Computed values

- BiSb3S2Te4 (space group R3m): HSE06+D3(BJ) ΔHf -0.20 eV per atom
- TlBr2I (space group P6_3/mmc): MS2 (remark: doubtful: it includes the strain energy of another functional's geometry) ΔHf -0.52 eV per atom
- HfAuIn (space group F-43m): rSCAN (remark: doubtful: it includes the strain energy of another functional's geometry) ΔHf -0.49 eV per atom
- Zr2Sn (space group I4/mmm): MACE-MPA-0 (machine-learned potential) ΔHf -0.43 eV per atom
- MoTa2W3 (space group Cmm2): r2SCAN+SOC ΔHf -0.04 eV per atom
- ordered Na0.5Rb0.5Au (space group P4/mmm): r²SCAN ΔHf -0.28 eV per atom
- CaTlO6Br (space group P312): GAM ΔHf -0.37 eV per atom
- LiHg2GaTe4 (space group I-42m): HSE ΔHf -0.52 eV per atom
- TaHfWMo (space group F-43m): r²SCAN ΔHf 0.00 eV per atom
- B2SiGe3P2 (space group C2): WC ΔHf -0.04 eV per atom
- Sc4Si3Ge (space group Cm): GGA-PBEsol ΔHf -0.91 eV per atom
- Ba2SrInC (space group P4/mmm): MS-PBEl ΔHf 0.21 eV per atom
- BeSe (space group P4_2/mnm): WC ΔHf -0.76 eV per atom
- SrAl2O4 (space group P6_322): MS2 ΔHf -3.20 eV per atom [measured: SrAl2O4 (P21): formation enthalpy -554.98 kcal/mol (298 K)]
- In3PBi2 (space group P3m1): r²SCAN ΔHf -0.10 eV per atom
- Mo3Ru4Al (space group Cmmm): HSE (remark: doubtful: it includes the strain energy of another functional's geometry) ΔHf -0.24 eV per atom